Simulation summary

[r2SCAN] initially clean Ge(100)-p(2×2) (asymmetric dimers) with 0.8 HBr/nm² added, recoil ejection of GeBr from the surface, surface-normal impulse toward the vacuum on all of GeBr, linked to the slab by 3 Ge–Ge bonds, its Ge located 2.23 Å below the uppermost atom, 1.28 nm² cell at 0 K: ⟨d(Ge-Ge)⟩ to the surface before the kick = 2.49 Å, Ge-Br bond length within the group before the kick = 2.36 Å, initial net Bader charge of the group = -0.15 e